Task: estimate the PBEsol ΔSCF on r²SCAN+rVV10 geometries result for a surface Zn atom (bonded to 3 O, and to O of the adsorbate; 0.1 Å below the adsorbate-free surface's top heavy atom) beside the adsorbed product of the step MoO2Cl2 → MoO2Cl* + Cl* on bare wurtzite ZnO(10-10) (coverage 0.75 per nm²) (remark: its lab check passed, but had no case like this; its calibration, in a metal, may not carry over; the product may have lower forms).
Answer: Zn 2p3/2 core-electron binding energy (CEBE) from the adsorbate-free substrate's vacuum level on a scale anchored to one measured line 1026.23 eV

Q: What does r2SCAN give for an O atom (bonded to 1 In, 1 Ga and 2 Zn; 2.77 Å from the defect) at an O vacancy holding one H (charge +1; as H on metal; the missing O was bonded to 1 In, 2 Ga and 1 Zn; nearest metals Ga at 1.8 Å, Zn at 2.0 Å, Ga at 2.3 Å, In at 2.6 Å and In at 3.3 Å) in amorphous mixed oxide of indium, gallium and zinc in the atomic proportions 2:1:3 (remark: such values missed their lab check; a learned potential made the glass)?
A: The ¹⁷O quadrupolar coupling constant C_Q is 1.93 MHz and the asymmetry parameter of the nuclear quadrupole interaction is 0.61.

Task: estimate the r²SCAN+rVV10 result for a surface Ti atom (bonded to 5 N, and to Cl of the adsorbate; 0.1 Å below the adsorbate-free surface's top heavy atom; one of 3 alike) beside intact adsorbed AlCl3 on clean (100)-oriented TiN surface (coverage 0.86 per nm²).
Answer: shortest Ti–N bond length 2.04 angstrom, maximum bond distance r_max(Ti–N) 2.22 angstrom and surface–adsorbate Ti–Cl bond length 2.87 angstrom

Task: estimate the r²SCAN with a full core hole result for an O atom (neighbours Ga at 1.88 Å (which has 4 O), Ga at 1.88 Å (4 O), Ga at 1.96 Å (5 O)) in amorphous Ga2O3 (a-Ga2O3) (defect-free, quenched sample 2, 1 eV broadening, energy scale calibrated to ZnO's measured peak) (remark: such values missed their lab check; a learned potential made the glass).
Answer: oxygen K-edge photoabsorption onset (defined by σ reaching 0.25 Mb) 533.08 eV, center of gravity of the O K-edge absorption from 528 to 548 eV 538.77 eV, O K-edge XAS peak position (1st of 2 peaks) 534.6 eV and absorption peak position E_peak at the O K edge (peak 2 of 2) 538.5 eV